First-principles data

When aqueous [Hg(H2O)6]²⁺ (octahedral, singlet) is calculated with B3LYP-D4/C-PCM with no outer waters, the highest harmonic vibrational frequency is 3818 cm-1. We ran B3LYP-D4/C-PCM with no outer waters on [FeF5(H2O)]²⁻ in aqueous solution (octahedral, sextet) and found that its highest harmonic vibrational frequency is 3827 cm-1. We ran B3LYP-D4/C-PCM with no outer waters on [Ta(C4H4O5)(OH)3(H2O)]⁰(aq) (distorted octahedral, singlet, ligand bound by 1 alcohol O and 1 carboxyl O, protonated at carboxyl O; ligand, in any protonation state: L-malate) and found that its highest harmonic vibrational frequency is 3825 cm-1. When aqueous [In(C3H11N2)(OH)(H2O)4]³⁺ (octahedral, singlet, ligand bound by 1 amine N, protonated at amine N; ligand, in any protonation state: 1,3-diaminopropane) is calculated with B3LYP-D4/C-PCM with no outer waters, the highest harmonic vibrational frequency is 3806 cm-1. We ran B3LYP-D4/C-PCM with no outer waters on aqueous [Mg(HO2)(H2O)5]⁺ (octahedral, singlet, ligand bound by 1 O, protonated at O; ligand, in any protonation state: peroxide) and found that its highest harmonic vibrational frequency is 3841 cm-1. When aqueous-phase [Ru(C2H3O3)(H2O)4]2+ (octahedral, doublet, ligand bound by 1 alcohol OH and 1 carboxyl O, protonated at coordinated alcohol O; ligand, in any protonation state: glycolate) is calculated with B3LYP-D4/C-PCM with no outer waters, the highest harmonic vibrational frequency is 3789 cm-1. When aqueous-phase [Pd(NH3)2(H2O)2]2+ (square planar, singlet) is calculated with B3LYP-D4/C-PCM with no outer waters, the highest harmonic vibrational frequency is 3783 cm-1. When the [GaF(OH)(H2O)4]⁺ cation in water (octahedral, singlet) is calculated with B3LYP-D4/C-PCM with no outer waters, the highest harmonic vibrational frequency is 3819 cm-1. When [MoO(NH3)(OH)3(H2O)]⁰(aq) (distorted octahedral, doublet) is calculated with B3LYP-D4/C-PCM with no outer waters, the highest harmonic vibrational frequency is 3840 cm-1. When the aqueous [As(C2O4)(OH)4]⁻ ion (octahedral, singlet, ligand bound by 2 carboxyl O; ligand, in any protonation state: oxalate) is calculated with B3LYP-D4/C-PCM with no outer waters, the highest harmonic vibrational frequency is 3770 cm-1. We ran B3LYP-D4/C-PCM with no outer waters on aqueous [Mn(OH)4]²⁻ (tetrahedral, sextet) and found that its highest harmonic vibrational frequency is 3813 cm-1. We ran B3LYP-D4/C-PCM with no outer waters on [Ge(C2O4)2(H2O)2]⁰(aq) (octahedral, singlet, ligand bound by 4 carboxyl O; ligand, in any protonation state: oxalate) and found that its highest harmonic vibrational frequency is 3743 cm-1.